GeSi2N4 (space group R3m), +3% uniaxial strain along [0001], other dimensions held by GGA-PBE -> average distance from each atom to its closest neighbor 1.877 angstrom, shortest Si–neighbor distance in the first coordination shell 1.813 angstrom, largest Si–ligand distance in the first coordination shell 1.952 angstrom
SnCd3S4 (space group Cmmm), on the lattice of SnGe3S4 by GGA-PBEsol -> average distance from each atom to its closest neighbor 2.695 angstrom, Cd-site bond length averaged over the 6 nearest neighbours 2.705 angstrom